{"formula": "MgZn2O3 (magnesium zinc oxide)", "sg": "I-4m2, No. 119", "case": "biaxially strained by +1.2% in the (001) plane", "xc": "vdW-DF-C09", "lowest optical phonon frequency at Γ (imaginary shown as negative) [cm⁻¹]": 104.7}
{"formula": "RbF (rubidium fluoride)", "sg": "Fm-3m, No. 225", "case": "+1% uniaxial deformation along [110]", "xc": "LDA", "lowest optical phonon frequency at Γ (imaginary shown as negative) [cm⁻¹]": 170.4, "mean electronic dielectric constant ε∞": 2.227, "mean long-wavelength refractive index": 1.492, "experiment": "unstrained RbF (Fm-3m): electronic permittivity 1.93, refractive index 1.396 (at 589 nm, 298 K)"}
{"formula": "LiFeP (lithium iron phosphide)", "sg": "P4/nmm, No. 129", "case": "+3% uniaxial deformation along [001]", "xc": "vdW-DF2", "lowest optical phonon frequency at Γ (imaginary shown as negative) [cm⁻¹]": 207.4}
{"formula": "MgW", "sg": "Cmmm", "case": "+1.5% biaxial strain in the (001) plane", "xc": "GGA-PBEsol", "lowest optical phonon frequency at Γ (imaginary shown as negative) [cm⁻¹]": 108.3}
{"formula": "WMoS2Se2", "sg": "P-6m2, No. 187", "xc": "MACE-MPA-0+D3(BJ) (machine-learned potential)", "lowest optical phonon frequency at Γ (imaginary shown as negative) [cm⁻¹]": 21.37}
{"formula": "CdHg5Te6 (cadmium mercury telluride)", "sg": "Pm, No. 6", "xc": "GGA-PBE", "lowest optical phonon frequency at Γ (imaginary shown as negative) [cm⁻¹]": 18.39}
{"formula": "W2VN3 (tungsten vanadium nitride)", "sg": "Pmn21, No. 31", "xc": "PET-OMat-S (machine-learned potential)", "lowest optical phonon frequency at Γ (imaginary shown as negative) [cm⁻¹]": 100.2}
{"formula": "hexagonal Gd2O3", "case": "-3% uniaxial deformation along [1-100]", "xc": "GGA-PBEsol", "lowest optical phonon frequency at Γ (imaginary shown as negative) [cm⁻¹]": 102.4}
{"formula": "CaF2", "sg": "Fm-3m", "case": "-1.5% uniaxial strain along [110]", "xc": "r²SCAN", "lowest optical phonon frequency at Γ (imaginary shown as negative) [cm⁻¹]": 264.9}
{"formula": "IrCoSi2 (iridium cobalt silicide)", "sg": "P4/mmm, No. 123", "xc": "GGA-PBEsol", "lowest optical phonon frequency at Γ (imaginary shown as negative) [cm⁻¹]": 87.50}
{"formula": "InGaN2 (indium gallium nitride)", "sg": "P-4m2, No. 115", "case": "biaxially strained by -3% in the (001) plane", "xc": "GGA-PBE", "lowest optical phonon frequency at Γ (imaginary shown as negative) [cm⁻¹]": 137.5}
{"formula": "rhombohedral Al4C3", "sg": "R-3m, No. 166", "case": "biaxially strained by +3.6% in the (11-20) plane", "xc": "SevenNet-l3i5 (machine-learned potential)", "lowest optical phonon frequency at Γ (imaginary shown as negative) [cm⁻¹]": 167.3}
{"formula": "intermetallic NiCu2Sn", "sg": "P-6m2, No. 187", "xc": "PET-OMat-S (machine-learned potential)", "lowest optical phonon frequency at Γ (imaginary shown as negative) [cm⁻¹]": 91.61}
{"formula": "cubic Laves phase ZrW2", "case": "biaxially strained by -1.2% in the (001) plane", "xc": "MACE-MPA-0 (machine-learned potential)", "lowest optical phonon frequency at Γ (imaginary shown as negative) [cm⁻¹]": 96.19}
{"formula": "Pb2MgBr6", "sg": "P-3m1", "xc": "PET-OMAD-S (machine-learned potential)", "lowest optical phonon frequency at Γ (imaginary shown as negative) [cm⁻¹]": -106.8}
{"formula": "L12 Pd3Sn", "sg": "Pm-3m, No. 221", "case": "-0.5% uniaxial deformation along [111]", "xc": "GGA-PBE", "lowest optical phonon frequency at Γ (imaginary shown as negative) [cm⁻¹]": 101.9}
{"formula": "Hf2AuCuSi4", "sg": "P-4m2", "xc": "PET-MAD-S 1.6 (machine-learned potential)", "lowest optical phonon frequency at Γ (imaginary shown as negative) [cm⁻¹]": 87.24}
{"formula": "SiC2", "sg": "P-3m1, No. 164", "case": "biaxially strained by +0.5% in the (0001) plane", "xc": "PET-OMAD-S (machine-learned potential)", "lowest optical phonon frequency at Γ (imaginary shown as negative) [cm⁻¹]": 185.8}
{"formula": "ZrSnS4 (zirconium tin sulfide)", "case": "isolated sheet, uniaxially strained in-plane by +2.4%, normal to a shortest lattice vector, remaining dimensions unchanged", "xc": "r²SCAN", "lowest optical phonon frequency at Γ (imaginary shown as negative) [cm⁻¹]": 42.26}
{"formula": "GeBi2S2Te2", "case": "isolated sheet, in-plane uniaxial ε = +1.6%, ⊥ shortest lattice translation", "xc": "GGA-PBEsol", "lowest optical phonon frequency at Γ (imaginary shown as negative) [cm⁻¹]": 36.76}
{"formula": "Ta2AsP", "sg": "P-6m2, No. 187", "case": "+2% uniaxial deformation along [11-20]", "xc": "GGA-PBEsol", "lowest optical phonon frequency at Γ (imaginary shown as negative) [cm⁻¹]": 152.8}
{"formula": "IrCu2Ti", "sg": "F-43m", "xc": "SevenNet-0 (machine-learned potential)", "lowest optical phonon frequency at Γ (imaginary shown as negative) [cm⁻¹]": 99.61}
{"formula": "Ba2SrSn3O9 (barium strontium tin oxide)", "sg": "P-3m1, No. 164", "xc": "rigid-ion Morse (force field)", "lowest optical phonon frequency at Γ (imaginary shown as negative) [cm⁻¹]": 96.36}
{"formula": "intermetallic MnFeNi6", "sg": "P4/mmm, No. 123", "xc": "MACE-MPA-0 (machine-learned potential)", "lowest optical phonon frequency at Γ (imaginary shown as negative) [cm⁻¹]": 145.2}